Simulation summary

magnesium zinc oxide Mg5ZnO6 (C2/m), interstitial H (H_i)
functional: r2SCAN with HSE06 band edges
N_unpaired (q = +1): 0.00
N_unpaired (q = 0): 1
N_unpaired (q = -1): 0.00

scheelite-type CaMoO4 (I41/a), Nb on Mo's site
functional: r2SCAN with HSE06 band edges
remark: further charges may be stable
N_unpaired (q = +1): 0.00
N_unpaired (q = 0): 1
N_unpaired (q = -1): 0.00

chalcopyrite-type CuPN2, substitutional Mn impurity at the Cu site (MnCu)
functional: r2SCAN with HSE06 band edges
N_unpaired (q = +1): 5
N_unpaired (q = 0): 4

bismuth aluminum selenide BiAl2Se4 (P4/nnc), substitutional P impurity at the Se site (PSe)
functional: r2SCAN+rVV10 with HSE06 band edges
remark: further charges may be stable
N_unpaired (q = +1): 0.00
N_unpaired (q = 0): 1
N_unpaired (q = -1): 0.00

pyrochlore Bi2Pt2O7, interstitial H (H_i)
functional: r2SCAN with HSE06 band edges
N_unpaired (q = +1): 0.00
N_unpaired (q = 0): 1

strontium calcium telluride SrCa3Te4 (Cmmm), substitutional Li impurity at the Ca site (LiCa), Wyckoff position 4f (0.25, 0.25, 0.5)
functional: r2SCAN+rVV10 with HSE06 band edges
remark: further charges may be stable
N_unpaired (q = 0): 1
N_unpaired (q = -1): 0.00

barium indium tantalum oxide Ba2InTaO6 (Fm-3m), substitutional La impurity at the Ba site (LaBa)
functional: r2SCAN with HSE06 band edges
remark: further charges may be stable
N_unpaired (q = +1): 0.00
N_unpaired (q = 0): 1

SrSn(PO4)2 (C2/c), Sn on Sr's site
functional: r2SCAN with HSE06 band edges
remark: further charges may be stable
N_unpaired (q = +2): 0.00
N_unpaired (q = +1): 1
N_unpaired (q = 0): 0.00

sodium thulium indium selenide Na3Tm2InSe6 (C2/m), substitutional Sn impurity at the In site (SnIn)
functional: r2SCAN+rVV10 with HSE06 band edges
N_unpaired (q = +1): 0.00
N_unpaired (q = 0): 1
N_unpaired (q = -1): 0.00

chalcopyrite ZnSnN2, substitutional C impurity at the N site (CN)
functional: r2SCAN with HSE06 band edges
N_unpaired (q = +2): 1
N_unpaired (q = 0): 1
N_unpaired (q = -1): 0.00

low-pressure Mg3BN3, substitutional Li impurity at the Mg site (LiMg), crystallographic site 4f, x/a = 1/3, y/b = 2/3, z/c = 0.12
functional: r2SCAN with HSE06 band edges
remark: further charges may be stable
N_unpaired (q = 0): 1
N_unpaired (q = -1): 0.00

SrHg2O2Cl2 (P21/c), Hg vacancy, site 4e at 0.4 0.67 0.37
functional: r2SCAN with HSE06 band edges
N_unpaired (q = +2): 2
N_unpaired (q = +1): 1
N_unpaired (q = 0): 0.00
N_unpaired (q = -1): 1
N_unpaired (q = -2): 0.00